compound	symmetry	method	result
In3 La2 S5 Se1 Y1	Cm, no. 8	r2SCAN	CBM effective mass 0.88 m_0
Fe2 Ge2 Y1	I4/mmm, no. 139	PBEsol+DMFT	largest persistent d-electron local moment in the paramagnet 0.615 μ_B; largest instantaneous d-shell moment m_inst 1.834 μ_B; m*/m_band 1.673